AgLi2AsTe4 (I-42m) / DFT (PBEsol) (remark: doubtful: the gap is so narrow that the bands may be crossed or inverted) / theoretical energy gap 0.08 eV
Hf$_2$Mn$_3$Ga (R-3m, No. 166), at 5 GPa / PET-OMat-S (machine-learned potential) / V/N 14.1 A^3/atom
Cl (Cmce) / r²SCAN+D3(BJ) / m$_e$* 2.88 m_0
LaPtGa$_5$ (P4/mmm, No. 123) / PET-OMat-S (machine-learned potential) / formation energy -0.59 eV per atom
Ti$_3$VS$_3$Se$_5$ (P3m1, No. 156), +3% uniaxial strain along [1-100] / HSE06+D3(BJ) / theoretical energy gap 0.00 eV
CrPd$_5$Te (P4/mmm, No. 123), at 8 GPa / DFT (PBEsol) / density of states N(E) averaged over approximately E$_F$ ± 0.4 eV 0.749 states/eV per atom / maximum atom-resolved spin moment 3.153 Bohr magnetons
Mg4NiPd2Ag (R-3m) / PET-OMat-S (machine-learned potential) / G$_{VRH}$ 20.52 GPa / Young's modulus (Voigt–Reuss–Hill average) 56.90 GPa / elastic stiffness c11 138.5 GPa / elastic stiffness c12 64.75 GPa / elastic stiffness c13 48.37 GPa / elastic stiffness c33 150.6 GPa
InNbP$_2$O$_8$ (C2/m, No. 12), at 3 GPa / DFT (r2SCAN) (remark: doubtful: the result may have an error that comes from the set-up or the analysis) / reflectance (589 nm) 11.95 % / n(589 nm) 1.847 / extinction coefficient at 589 nm 0.534